intermetallic ScAuZnIn (space group #216), (110) slab, 11.7 Å slab
functional: r²SCAN+SOC
remark: doubtful: it includes the strain energy of another functional's geometry
surface energy: 0.94 J/m2

OSe<sub>3</sub>Zn<sub>2</sub> (space group #224)
functional: revTPSS
density of states within about 0.4 eV of the Fermi level: 0.661 states/eV per atom

intermetallic LaAuGa<sub>2</sub> (space group #12)
functional: DFT-r2SCAN
density of states within about 0.4 eV of the Fermi level: 0.429 states/eV per atom

cobalt nickel selenide (CoNi<sub>2</sub>Se<sub>4</sub>) (space group #12), (001) slab, 5.3 Å slab
functional: r²SCAN+SOC
remark: doubtful: it includes the strain energy of another functional's geometry
surface energy: 0.72 J/m2

L11 CuPt
functional: DFT-r2SCAN
density of states within about 0.4 eV of the Fermi level: 0.479 states/eV per atom

intermetallic Hf<sub>2</sub>TiNi (space group #123)
functional: PET-OMat-S (machine-learned potential)
lowest optical phonon at the zone centre (negative if imaginary): 84.41 cm⁻¹

intermetallic Mn<sub>3</sub>Fe<sub>6</sub>Pt<sub>2</sub>Pd (space group #25), Ir atom occupying a Pt lattice site (next to 6 Fe, 6 Mn, 1 Pd and 1 Pt), 1 of 4 replaced
functional: DFT-PBEsol
density of states within about 0.4 eV of the Fermi level: 1.013 states/eV per atom
spin polarisation near the Fermi level: 3.37 %
net spin moment of the cell: 49.68 μB
largest spin moment on one atom: 3.011 μB

Ba3P2O8 (space group R-3m), As substituting for P, 1 in 8
functional: DFT-r2SCAN
lattice constant a: 5.634 Å
lattice constant c: 21.10 Å
change in volume per atom: 0.925 %

Ga<sub>2</sub>Ir<sub>2</sub>MgNiZr<sub>3</sub> (space group #38)
functional: DFT-r2SCAN
density: 9.502 g/cm³
mean distance to the nearest neighbour: 2.617 Å
mean distance from Ga to its 2 nearest neighbours: 2.441 Å

cesium rubidium silver arsenide (CsRb<sub>2</sub>Ag<sub>3</sub>As<sub>2</sub>) (space group #166), neutral As-site vacancy, cell size N<sub>atoms</sub> = 32
functional: DFT-HSE06
remark: doubtful
computed widest gap near the Fermi level: 1.363 eV
net spin moment of the cell: 0.252 μB
largest spin moment on one atom: 0.007 μB

yttrium tin selenide (Y<sub>5</sub>SnSe<sub>4</sub>) (space group #87)
functional: r²SCAN+SOC
density of states within about 0.4 eV of the Fermi level: 0.408 states/eV per atom

gallium aluminum nitride (Ga<sub>3</sub>AlN<sub>4</sub>) (space group #160), neutral Ga-site vacancy (site 3 of 3), 32-site supercell, all Δμ = 0 relative to the elemental phases
functional: DFT-HSE06
formation energy: 7.52 eV

C<sub>2</sub>Hf<sub>3</sub>Sb (space group #194), neutral interstitial Hf, 36-site supercell, all Δμ = 0 relative to the elemental phases
functional: r²SCAN+SOC
remark: doubtful: it includes the strain energy of another functional's geometry
formation energy: 4.75 eV

AsBa<sub>8</sub>PRh<sub>2</sub> (space group #2)
functional: DFT-PBEsol
computed band gap: 0.00 eV

titanium tungsten silicide (Ti<sub>2</sub>WSi<sub>2</sub>) (space group #127), (101) slab, 10.6 Å slab
functional: HISS+SOC
computed band gap: 0.00 eV

intermetallic Ti<sub>2</sub>VIr<sub>3</sub> (space group #123), (101) slab, 11.0 Å slab
functional: DFT-PBEsol
work function: 3.88 eV

vanadium telluride (V<sub>2</sub>Te) (space group #129), S atom occupying a Te lattice site, 1 of 8 replaced
functional: HSE06+D3(BJ)
density of states within about 0.4 eV of the Fermi level: 0.505 states/eV per atom

C<sub>2</sub>Ge<sub>5</sub>Si<sub>9</sub> (space group #25), As atom occupying a Ge lattice site (next to 1 C), 1 of 20 replaced
functional: DFT-r2SCAN
lattice constant a: 3.734 Å
lattice constant b: 14.95 Å
lattice constant c: 5.235 Å
mean distance from the doped site to its nearest neighbour: 2.033 Å
change in volume per atom: 0.013 %

hafnium niobium titanium oxide (HfNb<sub>2</sub>TiO<sub>8</sub>) (space group #44), (010) slab, 10.1 Å slab
functional: DFT-r2SCAN
remark: doubtful: a label or description may not fit the structure that was computed
surface energy: 0.79 J/m2

thallium cadmium iodide (Tl<sub>3</sub>Cd<sub>2</sub>I<sub>7</sub>) (space group #55), (010) slab, 7.4 Å slab
functional: DFT-r2SCAN
electron affinity: 3.43 eV

HgZnS2 (space group Pmn21), (010) surface, 8.0 Å film
functional: MS1
electron affinity: 4.12 eV

ruthenium platinum phosphide (RuPtP) (space group #216), (110) slab, 15.7 Å slab
functional: DFT-r2SCAN
work function: 4.90 eV

MgZnSi2O6 (space group C2/c)
functional: HSE12
remark: doubtful
hole mass (harmonic mean over directions): 5.138 m_e

Sr2Sn (space group Pnma), (001) surface, 15.0 Å film
functional: HSEsol
computed band gap: 0.41 eV

rubidium potassium aluminum fluoride (RbKAlF<sub>5</sub>) (space group #47), Sr atom occupying a K lattice site, 1 of 4 replaced
functional: DFT-r2SCAN
substitution energy: 0.93 eV

Al<sub>2</sub>As<sub>2</sub>GaP (space group #71), (001) slab, 17.0 Å slab
functional: v2-sregTM
work function: 4.72 eV

hafnium titanium germanide (HfTiGe) (space group #157), neutral Ge-site vacancy (next to 3 Hf and 6 Ti), 27-site supercell, all Δμ = 0 relative to the elemental phases
functional: DFT-r2SCAN
formation energy: 3.67 eV

intermetallic RhPdNiAl (space group #216), (110) slab, 8.4 Å slab
functional: HSE12s
remark: doubtful: it includes the strain energy of another functional's geometry
surface energy: 0.60 J/m2

Ge3N4 (space group I41/amd), Bi substituting for Ge (4-fold site), 1 in 12
functional: MACE-MPA-0 (machine-learned potential)
substitution energy: 2.44 eV

beta-B<sub>3</sub>Si, Fe atom occupying a Si lattice site (site 1 of 2), 1 of 8 replaced
functional: SOGGA11
remark: doubtful: it includes the strain energy of another functional's geometry
substitution energy: 2.22 eV

barium copper hafnium selenide (BaCu<sub>2</sub>HfSe<sub>4</sub>) (space group #23)
functional: r²SCAN+SOC
remark: doubtful: it includes the strain energy of another functional's geometry
formation energy: -1.16 eV/atom

CaCuBi (space group P63mc), (10-10) surface, 11.9 Å film
functional: DFT-r2SCAN
surface energy: 0.88 J/m2